DFT results

interstitial H in amorphous In-Hf oxide (In:Hf = 5:1) was studied in HISS (remark: a learned potential made the glass; not checked against measurements), where its sample-to-sample standard deviation of the transition level ε(+1/-1) between the lowest-energy sites of the respective charge states, with only the hydride counted at q = -1 equals 0.12 eV. Within DFT-HSE06, the (Ca_Ga + In_Ga) complex in monoclinic gallium sesquioxide (charge +1, spin 1, on the Ga site with 6 O at a mean 2.00 Å and the Ga site with 6 O at a mean 2.00 Å, about C1 symmetry, nucleus: Ga with 6 O at 1.92 to 2.08 Å, 2.08 Å from the atom with the most spin) (remark: the isotropic part lacks core polarization) is found to have a ⁶⁹Ga isotropic hyperfine coupling of -20.5 MHz and a dipolar hyperfine coupling T(⁶⁹Ga) (A∥ = A_iso + 2T) of -0.25 MHz. Within DFT-r2SCAN, a Zn atom (bonded to 4 O; 3.77 Å from the defect) at an O vacancy holding one H (charge +1; as H on metal; the missing O was bonded to 2 In and 1 Ga; nearest metals Ga at 1.8 Å, In at 2.1 Å, In at 2.6 Å, In at 3.2 Å and In at 3.7 Å) in a-In–Ga–Zn–O with cation ratio In:Ga:Zn = 3:1:1 (remark: such values missed their lab check; a learned potential made the glass) is found to have an electric quadrupole interaction constant C_Q(⁶⁷Zn) of 32.0 MHz and a quadrupolar asymmetry of 0.34. An I atom (in I2Ti; bonded to Ti; accepting an H bond from O; one of 2 alike) of the adsorbed product of the step O-H* + O-TiI3* → (O)2TiI2* + HI (earlier: TiI4 binds at O-H and loses I as HI) on hydroxylated anatase TiO2(001) surface (4.7 terminal OH/nm²) (coverage 0.78 per nm²) was studied in PBEsol ΔSCF on r2SCAN+rVV10 geometries (remark: not checked against measurements; the real surface's full reconstruction is left out; the product may have lower forms), where its core-level I 3d5/2 binding-energy shift (relative to I bonded to Ti in gaseous titanium tetraiodide) equals -1.08 eV. Within RPBE//rev-vdW-DF2, the reaction N2O* → N2* + O* on Ru(0001) precovered with 2.9 CH2CHCH2 per nm² (1.02 nm² cell) (remark: not checked against measurements) is found to have a reaction energy for separately adsorbed reactants and products of -2.91 eV. the reaction Al(CH3)3* → Al(CH3)2* + CH3* on the Al/Sc termination of Al3Sc(111) precovered by acac at 2.5 per nm² (2.03 nm² cell, acac: acetylacetonate) was studied in RPBE//rev-vdW-DF2 (remark: the layer rearranges into a higher form than its reference, and a lower one may exist; it binds differently on the clean surface; the clean surface's cell may differ in width), where its ΔEa,app (covered − clean), with gas-phase reference states equals 0.94 eV. Within DD-RSH-CAM, C_i in InAl3P4 (No. 215) (an ordered alloy) (remark: a lower state may be missing; this method missed its lab check on levels) is found to have a zero-phonon line for hole capture in charge state 0 of 1.47 eV, a dFC (hole capture, initial charge state 0) of 0.19 eV, an average phonon energy ⟨ħω⟩ for hole trapping at a defect of charge 0 of 48 meV, a lower bound on the Huang–Rhys factor S for hole capture in charge state 0 of 3.9, a classical barrier ΔEb for non-radiative hole capture in the 0 charge state of 2.23 eV and an emission peak energy for radiative hole capture in charge state 0 of 1.29 eV. Within HSE06 (partly with r2SCAN force constants) + T-matrix and Boltzmann transport, Mo on C's site in C (Fd-3m) (charge +2, Mo relaxed off the site, no free-carrier scattering, 1e20 defects/cm³, 300 K, relaxation-time approximation) (remark: the same calculation in r2SCAN missed its lab check on dopants that give free carriers; from a small supercell, whose images affect the defect strongly) is found to have a phonon frequency at 50% cumulative lattice thermal conductivity of 4.8 THz and a phonon mean free path ℓ at which the normalised accumulated κ is 50% of 770 nm. Within DFT-r2SCAN, Mo_Al in wurtzite aluminium nitride (net spin 1 μB at charge +2 and 2 μB at charge +1) (remark: such values missed their lab check) is found to have a PL band width W(0 K) for electron capture by the +2 state of 0.56 eV. Within PBEsol on r2SCAN geometries, interstitial Pd in amorphous Ru46W28N26 (relaxed from the largest voids, mean over sites) (remark: the same calculation in r2SCAN missed its lab check; a learned potential made the glass; the glass settled further at some sites; single hops understate the barrier to diffusion) is found to have an activation energy of the lowest-barrier elementary jump of 1.50 eV and an E_sol(TS) of the lowest-barrier hop, ref. bulk Pd of 1.89 eV. N_i in orthorhombic strontium bismuth tantalum oxide (No. 36) was studied in r2SCAN with HSE06 band edges (remark: a lower state may be missing; the host's gap is unsure), where its (3+/0) thermodynamic transition level above the valence band edge equals 2.04 eV, its (3+/0) thermodynamic transition level below the conduction band edge equals 1.73 eV, its (0/-) thermodynamic transition level above the valence band edge equals 2.23 eV, its (0/-) thermodynamic transition level below the conduction band edge equals 1.54 eV, its (-/3-) thermodynamic transition level above the valence band edge equals 3.23 eV and its (-/3-) thermodynamic transition level below the conduction band edge equals 0.54 eV. Within HSE06 ΔSCF on r2SCAN+rVV10 geometries, a C atom (bonded to H and 3 F) of intact adsorbed CHF3 on amorphous HfO2 bearing 6.7 fluorine atoms per square nanometer (coverage 0.84 per nm²) (remark: not checked against measurements; one small patch, and a learned potential made the glass; the surface is metastable, as it has a lower form; less sure, as electrons probably drifted into a level that the hole pulls down) is found to have a C 1s CLS (ref. C bonded to H and 3 F in CHF3 gas) of -0.48 eV. Within DFT-HSE06, a Ga vacancy with added H near the interface of amorphous SiO2 on β-Ga2O3(-201) (2.5 Å into the β-Ga2O3 from interface 1) (remark: one site in one model; this method missed its lab check) is found to have a Fermi-contact term A_iso for O-17, atom of highest spin density, q = +2 of -43.9 MHz. Within r2SCAN+rVV10, the initially clean α-Al2O3(1-102) surface with 8.2 O atoms per nm² each replaced by 2 F (1.22 nm² cell) (remark: a rebuilt layer, which a real surface needn't reach) is found to have a Q_Bader (mean, before modification) of surface Al that ends up bonded to 2 added F of 2.58 e, a q_Al from Bader analysis, averaged over surface Al with 2 bonded added F, after modification of 2.61 e, an average backbond length to O before the modification for surface Al bound to 2 of the added F (intact backbonds only) of 1.891 Å and an avg. Al-O back bond length, modified surface, intact bonds, surface Al with 2 added F of 1.904 Å. Within rev-vdW-DF2//r2SCAN+rVV10, the etch step (*O)2SiF2 + HF(g) + HF(g) → (*O)SiF3 + *OH + HF(g) (HF breaking the Si-O back bond, with a second HF as the proton's relay; once the site has reacted with 1 HF) on (10-10) face of α-quartz SiO2 carrying 7.6 vicinal silanol groups per nm² (1.31 nm² cell) (remark: r2SCAN+rVV10 missed its lab check on barriers; a higher saddle may lie on the way) is found to have an activation energy from the adsorbed state of 1.77 eV, a barrier height relative to the separated reactants of 0.51 eV and a ΔE‡_rev (adsorbed products → TS) of 0.70 eV. Mg on Zn's site next to N on O's site in InGaZnO4 (P2/m) (with its cations ordered, on the O site with 2 Ga + 2 Zn neighbours at a mean 2.03 Å, net spin 1 μB at charge +2 and 0 μB at charge +1, in a metastable form at charge +2) was studied in HSE06 + one-dimensional multiphonon theory (remark: one charge is never the lowest (negative U); the pair isn't bound at some charges; such values missed their lab check badly, and real capture can be far faster), where its hole-capture cross section of the +1 charge state at 300 K, direct multiphonon process equals 1.8e-18 cm², its hole-capture cross section of the +1 charge state at 150 K, direct multiphonon process equals 1.6e-19 cm², its hole-capture cross section of the +1 charge state at 450 K, direct multiphonon process equals 5.3e-18 cm², its nonradiative hole capture coefficient at 300 K, direct multiphonon emission, for a centre initially in charge state +1 equals 1.5e-11 cm³/s and its Ea of the hole-capture cross-section σp(T) around 300 K (initial charge state q = +1) equals 0.08 eV. Within HSE06//r2SCAN+rVV10, the removal of one surface atom as InI(g) on InP (110) surface, bare before adsorption, with 1.4 × 10¹⁴ I atoms/cm² adsorbed (1.47 nm² cell) (remark: not checked against measurements; an upper bound) is found to have an energy of removal at the most favourable site found, using surface ligands where any are needed of 2.36 eV. MeOH adsorbed on bare 4H-SiC(11-20) (coverage 0.93 per nm², intact) was studied in r2SCAN+rVV10 (remark: at best metastable, as a reacted form is lower in r2SCAN+rVV10), where its shortest bond from adsorbate O to surface Si equals 1.81 Å, its largest O-H bond length change upon adsorption equals 0.070 Å, its largest C-O bond length change upon adsorption equals 0.032 Å and its largest C-H bond length change upon adsorption equals -0.009 Å. the gas-phase dissociative ionization e⁻ + MgCp(CF3) → MgCp⁺ + CF3 + 2 e⁻ was studied in PBE0-D3(BJ)//ωB97X-D3(BJ) (remark: not checked against measurements), where its 0 K thermochemical threshold energy equals 9.37 eV. The etch step (*Ge)2(*GeH)Ge(SH) + HF(g) + H2O(g) → (*Ge)2(*GeH)GeF + H2O(g) + H2S(g) (HF replacing SH, with H2O as the proton's relay) on Ge(100)-(2×1) with one SH and one H on each dimer, all SH on the same side of the dimer row (at a site where one Ge atom starts bonded to S at 2.26, Ge at 2.45, Ge at 2.46, Ge at 2.50 Å, 1.28 nm² cell) was studied in HSE06-D3(BJ)//r2SCAN+rVV10 (remark: not checked against measurements), where its co-adsorption energy of both molecules before reaction (negative if bound) equals -1.05 eV, its E_rxn, isolated reactants to isolated products equals 0.41 eV, its E_rxn at the best site found, isolated reactants to isolated products equals 0.34 eV, its reaction energy with products still adsorbed, relative to the separated reactants equals 0.02 eV and its ΔE_des for both gaseous products equals 0.39 eV. the reaction dmap* → CH3N(CH3)CH2C(CH3)O* + H* on Ni-terminated δ-Ni2Si(100) (axes b < a < c) precovered with 15.3 Si per nm² (1.05 nm² cell, dmap: 1-dimethylamino-2-propoxide) was studied in harmonic transition-state theory on r2SCAN+rVV10//rev-vdW-DF2 (remark: the same calculation in rev-vdW-DF2 missed its lab check on clean surfaces' barriers; the surface itself rearranges; a structure isn't fully relaxed), where its log₁₀(k_−1/s⁻¹), reverse step, per site with θ = 1 for each reacting adsorbate, T = 300 °C equals 0.2. nitrogen substituting for silicon with added hydrogen close to the interface between HfO2 and Si(001) (2.1 Å into the Si from interface 1, the upper (001) face of Si against HfO2) was studied in DFT-HSE06 (remark: one site in one model; includes a wider rearrangement of the stack; not checked against measurements), where its Eb(H) at constant q = 0 (vs. free H atom, Eb > 0 means bound) equals 3.12 eV, its BE relative to gas-phase atomic H (EF = (EC + EV)/2 of Si, positive = favorable binding) equals 3.12 eV and its binding energy Eb with respect to a free H atom (EF at the Si CBM, Eb > 0 if bound) equals 2.70 eV. The band of the Si-C stretch of CH3 bonded to Si (mixed with the wag of SiH2 bonded to C and Si; one mode per cell) at the reacting site after the step SiH3CH3(g) → SiH2CH3* + H* (at the two atoms of one dimer (bare Si and bare Si)) on clean Si0.25Ge0.75(001) (2 × 1) (2.5 nm² cell) was studied in DFT-PBEsol (remark: not checked against measurements; the product may have lower forms), where its infrared intensity per cell for polarization perpendicular to the surface equals 9.0 km/mol. Within r2SCAN + Boltzmann transport, YCoGe2 (Cmcm) (remark: this method missed its lab check) is found to have an electron mean free path λ along a at 295 K, from the ρλ product and the phonon-limited resistivity of 6.66 nm, an electron mean free path in the b direction at 295 K, as the ρλ product over the electron-phonon resistivity of 6.10 nm, an EMFP at 295 K, ∥ c (ρλ product / phonon-limited resistivity) of 6.68 nm, a λe along a (current-weighted, T = 295 K) of 7.04 nm, a current-weighted electron mean free path along the b axis at 295 K of 6.47 nm and a c-axis electron mean free path at 295 K (current-weighted average) of 6.85 nm.